compound, space group, case, functional, remark, result, experimental value
AgYSSe, "R3m, rhombohedral", -, DFT (PBEsol), -, "C13 54.62 GPa; C33 83.74 GPa; C44 9.48 GPa; Hill-averaged Poisson ratio 0.379; speed of sound (longitudinal, polycrystalline) 4.090 km/s; transverse wave speed c_T in a polycrystalline solid 1.808 km/s", -
NbCo2, Immm, -, r²SCAN+SOC, -, theoretical band-gap energy 0.00 eV, "NbCo2 (MgCu2 type, Fd-3m): band gap 0 eV (a metal, no gap)"
NbCu3, P4/mmm, -, BEEF-vdW, -, electronic DOS in a window of about ±0.2 eV centered on the Fermi energy 0.555 states/eV per atom; ⟨v_F⟩ 4.980 10⁵ m/s; Hill shear modulus 49.38 GPa; isotropic Young's modulus in the Voigt–Reuss–Hill (VRH) scheme 132.0 GPa; C11 217.4 GPa; C12 83.93 GPa, -
CrGa2S4, "P-3m1, trigonal", -, r2SCAN meta-GGA, -, electronic DOS in a window of about ±0.2 eV centered on the Fermi energy 0.507 states/eV per atom; spin polarisation in the vicinity of the Fermi level 78.12 %; maximum local spin moment 3.640 Bohr magnetons, -
BaCaZn2In2, P-3m1, -, BEEF-vdW, -, electronic DOS in a window of about ±0.2 eV centered on the Fermi energy 0.475 states/eV per atom, -
Co2RuSi2, "I4/mmm, tetragonal", +1% biaxial strain in the (001) plane, r2SCAN meta-GGA, -, ε_zz (z normal to the (001) plane) -1.153 %, -
GePb9, "R3m, rhombohedral", -, TPSS, doubtful: it includes the strain energy of another functional's geometry, formation energy 0.37 eV per atom, -
Pd3Sn2S2, "R-3m, rhombohedral", -, r2SCAN meta-GGA, -, formation energy -0.45 eV per atom, -
Ge3Sn2Se4Te, "R3m, rhombohedral", -, PET-OMAD-S (machine-learned potential), -, formation energy -0.29 eV per atom, -
NbNi6Si, "P-6m2, hexagonal", -, HSE06 hybrid DFT, -, electronic DOS in a window of about ±0.2 eV centered on the Fermi energy 0.252 states/eV per atom, -
Mg2ZnN2, "I4/mmm, tetragonal", +1% uniaxial strain along [100], HSE06 hybrid DFT, -, theoretical band-gap energy 1.28 eV, -
InSc3N2As2, "P3m1, trigonal", -, r2SCAN meta-GGA, -, density ρ 4.323 g/cm^3; average nearest-neighbor distance 2.240 Å; a-axis lattice constant 3.822 Å; c lattice constant 12.98 Å; avg. 1NN shell distance (Sc site) 2.191 Å, -
alpha-quartz SiO2, "P3221, trigonal", -, N12-SX, -, theoretical band-gap energy 8.09 eV, "band gap 8.9 eV (hexagonal, direct)"
Ir2RhCu, "I-4m2, tetragonal", -, r2SCAN meta-GGA, -, ρλ figure of merit for basal-plane transport 5.511 10⁻¹⁶ Ω m²; c-axis resistivity scaling figure of merit (ρ_0λ) 13.20 10⁻¹⁶ Ω m², -
Si4GeSn3, Pmm2, +0.8% biaxial strain in the (010) plane, r²SCAN+SOC, -, electronic DOS in a window of about ±0.2 eV centered on the Fermi energy 0.021 states/eV per atom; ΔE vs. the undeformed cell 1.548 meV/atom; half-trace of the in-plane stress tensor (compression negative) 1.191 GPa, -
La2Pt2Hg, "Immm, orthorhombic", -, SevenNet-0 (machine-learned potential), doubtful: it relaxed to a cell whose proportions differ from the given one's by over 8%, "Hill shear modulus 10.95 GPa; isotropic Young's modulus in the Voigt–Reuss–Hill (VRH) scheme 31.45 GPa; Hill-averaged Poisson ratio 0.436; speed of sound (longitudinal, polycrystalline) 2.870 km/s; transverse wave speed c_T in a polycrystalline solid 0.969 km/s; elastic-constant Debye temperature T_D 112.6 K", -
Sc4As3Se, "Pm-3m, cubic", -, DFT-LDA, -, volume per atom 19.1 Å³ per atom, -
O3-NaCoO2, R-3m, +1% biaxial strain in the (0001) plane, r2SCAN meta-GGA, -, ΔE vs. the undeformed cell 2.189 meV/atom; half-trace of the in-plane stress tensor (compression negative) 3.877 GPa, -
SrK2O2, "C2/m, monoclinic", -, MACE-MPA-0+D3(BJ) (machine-learned potential), -, highest phonon frequency at q = 0 for the cell used in the calculation 367.6 cm^-1, -
In3AlAs2Sb2, "Pmm2, orthorhombic", +2% uniaxial strain along [010], r2SCAN meta-GGA, -, ΔE vs. the undeformed cell 2.737 meV/atom; stress along the uniaxial loading direction (positive for tension) 1.441 GPa, -
La4PdAg3, "P4/mmm, tetragonal", -, MACE-MPA-0 (machine-learned potential), -, minimum optical phonon frequency ω_min at the Γ point (imaginary modes negative) 27.76 cm^-1, -
MoCo2, Cmcm, at 15 GPa, HISS+SOC, -, electronic DOS in a window of about ±0.2 eV centered on the Fermi energy 0.477 states/eV per atom, -
RbBiIn2I6, R3, -, HSE06 hybrid DFT, -, theoretical band-gap energy 2.49 eV, -
Zr2CAs, "R3m, rhombohedral", -, DFT (PBEsol), -, "directionally averaged resistivity–mean free path product 11.39 10⁻¹⁶ Ω m²; ρλ figure of merit for basal-plane transport 11.98 10⁻¹⁶ Ω m²; c-axis resistivity scaling figure of merit (ρ_0λ) 10.38 10⁻¹⁶ Ω m²; Hill-averaged Poisson ratio 0.330; speed of sound (longitudinal, polycrystalline) 6.043 km/s; transverse wave speed c_T in a polycrystalline solid 3.043 km/s", -